YSc2InN4 (P4mm, no. 99) (-1.5% biaxial strain in the (001) plane) was studied in PBEsol, where its unit cell dimension a equals 3.216 angstrom, its lattice constant c equals 9.423 angstrom, its volumetric mass density equals 5.959 g cm⁻³, its mean nearest-neighbour (NN) spacing equals 2.211 angstrom, its shortest Y nearest-neighbour distance equals 2.285 angstrom and its largest Y–ligand distance in the first coordination shell equals 2.476 angstrom. KLiTe2 (P63/mmc) was studied in PBEsol, where its unit cell dimension a equals 4.885 angstrom, its lattice constant c equals 13.16 angstrom, its volumetric mass density equals 3.679 g cm⁻³, its mean nearest-neighbour (NN) spacing equals 3.018 angstrom, its shortest Li nearest-neighbour distance equals 3.141 angstrom and its largest Li–ligand distance in the first coordination shell equals 3.141 angstrom.